DFT results

When α-In2Se3-like monolayer Ga2Se3 (at +1% biaxial strain, uniform polarization reversal at fixed lattice, starting with the fourfold metal below and sixfold above, s is the path length over all atoms) is calculated with r2SCAN+rVV10 (remark: not checked against measurements), the electrostatic potential difference at s = 0.29 Å (top vacuum minus bottom vacuum) is -1.23 V, the electrostatic potential difference at s = 0.5 Å (top vacuum minus bottom vacuum) is -1.16 V, the electrostatic potential difference at s = 0.74 Å (top vacuum minus bottom vacuum) is -1.03 V, the electrostatic potential difference at s = 0.98 Å (top vacuum minus bottom vacuum) is -0.89 V, the electrostatic potential difference at s = 1.23 Å (top vacuum minus bottom vacuum) is -0.69 V and the electrostatic potential difference at s = 1.59 Å (top vacuum minus bottom vacuum) is -0.46 V.